[DFT (PBEsol)] CdZn5O6 in Cm, -0.8% uniaxial strain along [001]: strain energy Es = 0.246 meV per atom, σ_uniaxial (tensile > 0) = -0.702 GPa
[GFN1-xTB (tight binding)] Si4C in Cm, (0001)-plane biaxial strain: +1%, cell clamped out of plane: strain energy Es = 2.535 meV per atom, mean biaxial stress (tension positive) = 2.349 GPa